When NiO$_{6}$Y$_{2}$Zn [R-3] is calculated with r2SCAN+U, the elastic constant C$_{11}$ is 289 GPa, the elastic constant C$_{12}$ is 153 GPa, the elastic constant C$_{13}$ is 98.7 GPa, the elastic constant C$_{33}$ is 263 GPa, the elastic constant C$_{44}$ is 45.2 GPa and the elastic constant C$_{14}$ is -11.7 GPa.
When Cu$_{4}$Ga$_{8}$Yb [I4/mmm] is calculated with DFT (r2SCAN), the elastic constant C$_{11}$ is 140 GPa, the elastic constant C$_{12}$ is 94.2 GPa, the elastic constant C$_{13}$ is 62.2 GPa, the elastic constant C$_{33}$ is 153 GPa, the elastic constant C$_{44}$ is 41.4 GPa and the elastic constant C$_{66}$ is 48.9 GPa.
When B$_{2}$Ir$_{2}$Sr [Fddd] is calculated with DFT (r2SCAN), the elastic constant C$_{11}$ is 221 GPa, the elastic constant C$_{12}$ is 138 GPa, the elastic constant C$_{13}$ is 161 GPa, the elastic constant C$_{22}$ is 314 GPa, the elastic constant C$_{23}$ is 108 GPa and the elastic constant C$_{33}$ is 257 GPa.
We ran DFT (r2SCAN) on CrIrTaTi [F-43m] and found that its elastic constant C$_{11}$ is 451 GPa, its elastic constant C$_{12}$ is 142 GPa and its elastic constant C$_{44}$ is 85.8 GPa.
When AlGaSc$_{3}$ [Cmcm] is calculated with DFT (r2SCAN), the elastic constant C$_{11}$ is 152 GPa, the elastic constant C$_{12}$ is 68.2 GPa, the elastic constant C$_{13}$ is 6.8 GPa, the elastic constant C$_{22}$ is 86.4 GPa, the elastic constant C$_{23}$ is 68.6 GPa and the elastic constant C$_{33}$ is 152 GPa.
We ran DFT (r2SCAN) on EuPdGe [P21/c] and found that its elastic constant C$_{46}$ is 1.6 GPa.
We ran r2SCAN+rVV10 on NH$_{4}$Be$_{2}$(BO$_{3}$)F$_{2}$ (ABBF) [R3] and found that its elastic constant C$_{15}$ is 1.1 GPa.
We ran DFT (r2SCAN) on US2O9 [P-1] and found that its elastic constant C$_{24}$ is -10.0 GPa, its elastic constant C$_{25}$ is 10.1 GPa, its elastic constant C$_{26}$ is -6.7 GPa, its elastic constant C$_{34}$ is -5.4 GPa, its elastic constant C$_{35}$ is 17.2 GPa and its elastic constant C$_{36}$ is -5.1 GPa.